First-principles data

According to HSE06, cubic ordered Al0.75In0.25Se (space group #221) (+0.8% strain applied along the [110] axis) (remark: doubtful) has a DOS near E_F (about ±0.2 eV) of 0.350 states/eV per atom. At the MS2 level, tetragonal RhZrLu2 (space group #123) (remark: doubtful: it includes the strain energy of another functional's geometry) shows a ΔE_f of -0.4 eV atom⁻¹. According to r2SCAN, orthorhombic ordered Ta0.5Nb1.5Au (space group #38) (using the TaMo3Au2 cell parameters) has a mean distance to the closest neighbouring atom of 2.733 Å and an average Nb-site bond length (14 nearest neighbors) of 2.960 Å. At the rVV10 level, TiNiCuAl (space group P63mc) shows a ΔE_f of -0.4 eV atom⁻¹.